Computed values

r²SCAN+rVV10 run on non-crystalline C60H40 (1.737 g/cc) (remark: a learned potential made the glass) finished: Young's modulus E = 101 GPa, CN_avg = 3.27, average bond distance = 1.448 Å, formation energy per atom = 0.161 eV per atom, mean normal stress (positive in compression) = 4.8 GPa
r²SCAN with HSE06's shift run on non-crystalline Ge24Te40Se36 (remark: a learned potential made the glass) finished: index of refraction (n) for 1550 nm light = 3.270
r²SCAN+rVV10 run on amorphous Si91Ca9 oxide (remark: a learned potential made the glass) finished: density ρ = 2.338 g/cm³, Young's modulus E = 70.3 GPa, cation coordination number (mean) = 4.15, average bond distance = 1.716 Å, formation energy per atom = -3.01 eV per atom
r²SCAN+rVV10 run on non-crystalline As35Ge35Se30 (remark: a learned potential made the glass) finished: density ρ = 4.806 g/cm³, Young's modulus E = 35.3 GPa, CN_avg = 3.06, average bond distance = 2.462 Å, formation energy per atom = -0.0258 eV per atom
HSE06 run on non-crystalline SiO1.581N0.279 (remark: a learned potential made the glass) finished: calculated electronic band gap taking tail states into account = 5.16 eV
r²SCAN+rVV10 run on non-crystalline B60N25Si15 (1.885 g/cc) (remark: a learned potential made the glass) finished: Young's modulus E = 140 GPa, CN_avg = 3.93, average bond distance = 1.752 Å, formation energy per atom = -0.170 eV per atom, mean normal stress (positive in compression) = -4.6 GPa
r²SCAN with HSE06's shift run on non-crystalline Al0.65Sr0.35O0.792N0.356 (remark: a learned potential made the glass) finished: calculated optical band gap Eg from the Tauc plot = 3.82 eV, index of refraction (n) for 633 nm light = 1.848
r²SCAN+rVV10 run on amorphous Ta71Si24Al5 oxide (remark: a learned potential made the glass) finished: density ρ = 5.953 g/cm³, Young's modulus E = 77.0 GPa, cation coordination number (mean) = 5.08, average bond distance = 1.876 Å, formation energy per atom = -3.00 eV per atom